Calculated properties

DFT (LDA) run on tetragonal In4PAsSb2 [I-4] finished: Voigt–Reuss–Hill shear modulus = 25.49 GPa, Young's modulus (Voigt–Reuss–Hill average) = 66.18 GPa, single-crystal elastic constant C11 = 77.45 GPa, single-crystal elastic constant C12 = 43.16 GPa, single-crystal elastic constant C13 = 43.65 GPa, single-crystal elastic constant C33 = 76.22 GPa